DFT results

Compound & Symmetry & Functional & Energy of formation [eV/atom] \\
\hline
FeRu$_2$ & I4/mmm, No. 139 & WC & 0.1 \\